Crystal; Space group; Case; Theory; Remark; Result
Ta3AlC2; P63/mmc; -; WC; -; density of states within about 0.4 eV of the Fermi level 0.194 states/eV per atom
ordered NbAs0.125P0.875; Cmm2; -; r2SCAN meta-GGA; -; density of states within about 0.4 eV of the Fermi level 0.228 states/eV per atom
TaNb2C3 (tantalum niobium carbide); P-6m2; -; AM05; -; density of states within about 0.4 eV of the Fermi level 0.744 states/eV per atom
intermetallic Ir6SnPb5; R32; -; r2SCAN+SOC; -; "density of states within about 0.4 eV of the Fermi level 0.587 states/eV per atom; energy of mixing from IrSn and IrPb in the P63/mmc structure 0.463 meV/atom"
ordered Hf2.5Zr0.5Rh2Cu; I4/mmm; -; r2SCAN meta-GGA; -; "density of states within about 0.4 eV of the Fermi level 0.729 states/eV per atom; highest zone-centre vibration of the computed cell 186.4 cm⁻¹; energy of mixing from Hf3Rh2Cu and Zr3Rh2Cu in the P4/mmm structure 6.818 meV/atom"
intermetallic VAu5; P2/m; +0.75% isotropic strain within the (001) plane; r2SCAN meta-GGA; -; "density of states within about 0.4 eV of the Fermi level 0.467 states/eV per atom; highest zone-centre vibration of the computed cell 187.6 cm⁻¹; largest spin moment on one atom 2.665 μB; energy relative to the unstrained cell 0.570 meV/atom; mean in-plane stress, positive in tension 0.769 GPa"
ordered Zr0.5Ti0.5V2Mo3; C2/m; -; DFT (PBEsol); -; density of states within about 0.4 eV of the Fermi level 1.052 states/eV per atom
intermetallic Zr2FeRh; Cmmm; -; HSE06 hybrid DFT; -; "density of states within about 0.4 eV of the Fermi level 0.552 states/eV per atom; spin polarisation near the Fermi level 10.83 %; largest spin moment on one atom 2.798 μB"
Ga3N2As; Imm2; -; r2SCAN meta-GGA; -; "density of states within about 0.4 eV of the Fermi level 0.036 states/eV per atom; highest zone-centre vibration of the computed cell 599.9 cm⁻¹"
Cd3Pt6CoNi2; C2/m; -; DFT-LDA; -; "density of states within about 0.4 eV of the Fermi level 0.933 states/eV per atom; spin polarisation near the Fermi level -37.03 %; largest spin moment on one atom 1.858 μB"
Ti2NbIn; Cmmm; -; DFT (PBEsol); -; density of states within about 0.4 eV of the Fermi level 1.069 states/eV per atom
SnPb3Ge8; Cm; -; r2SCAN meta-GGA; -; "density of states within about 0.4 eV of the Fermi level 0.208 states/eV per atom; shear modulus (Hill average) 20.49 GPa; Young's modulus (Hill average) 54.09 GPa; highest zone-centre vibration of the computed cell 272.0 cm⁻¹; Poisson's ratio (Hill average) 0.320; longitudinal speed of sound in a polycrystal 3.441 km/s"
LaCo2BSi; I4mm; -; DFT (PBEsol); -; "density of states within about 0.4 eV of the Fermi level 0.552 states/eV per atom; highest zone-centre vibration of the computed cell 586.4 cm⁻¹"
intermetallic V3Zn6Al2Ga; C2/m; at p = 8 GPa; DFT-LDA; -; density of states within about 0.4 eV of the Fermi level 0.360 states/eV per atom
Mn2SnNi9; P-3m1; -; optB88-vdW; -; "density of states within about 0.4 eV of the Fermi level 1.053 states/eV per atom; spin polarisation near the Fermi level 2.89 %; largest spin moment on one atom 3.225 μB"
Zr3TiV2C6; P3m1; -; r2SCAN meta-GGA; -; density of states within about 0.4 eV of the Fermi level 0.324 states/eV per atom
La3AsP; C2/m; -; HSE12; -; density of states within about 0.4 eV of the Fermi level 0.461 states/eV per atom
intermetallic Mg2Zr3In3; C222; -; r2SCAN meta-GGA; -; "density of states within about 0.4 eV of the Fermi level 0.821 states/eV per atom; highest zone-centre vibration of the computed cell 285.1 cm⁻¹"
P4Se3O4; Amm2; -; HSE06 hybrid DFT; doubtful: it relaxed to a cell whose proportions differ from the given one's by over 8%; density of states within about 0.4 eV of the Fermi level 0.184 states/eV per atom
intermetallic Co3Pt6Cu2Ni; C2/m; -; HSE12; -; "density of states within about 0.4 eV of the Fermi level 0.322 states/eV per atom; spin polarisation near the Fermi level -19.04 %; largest spin moment on one atom 2.432 μB"
intermetallic TaIr5; P2/m; -; r2SCAN+rVV10; -; density of states within about 0.4 eV of the Fermi level 0.631 states/eV per atom
ZrNb3Ti4Ge4 (zirconium niobium titanium germanide); Amm2; -; DFT (PBEsol); -; "density of states within about 0.4 eV of the Fermi level 0.669 states/eV per atom; shear modulus (Hill average) 72.70 GPa; Young's modulus (Hill average) 189.5 GPa; highest zone-centre vibration of the computed cell 365.3 cm⁻¹; energy of mixing from NbTiGe and ZrTiGe in the I4/mmm structure -3.471 meV/atom; Poisson's ratio (Hill average) 0.303"
intermetallic ReIr5; Cmmm; -; DFT (PBEsol); doubtful: it relaxed to a cell whose proportions differ from the given one's by over 8%; "density of states within about 0.4 eV of the Fermi level 0.756 states/eV per atom; highest zone-centre vibration of the computed cell 206.8 cm⁻¹"
intermetallic GdRh2In; I4/mmm; -; HSE06 hybrid DFT; -; "density of states within about 0.4 eV of the Fermi level 0.310 states/eV per atom; spin polarisation near the Fermi level -2.16 %; largest spin moment on one atom 7.099 μB"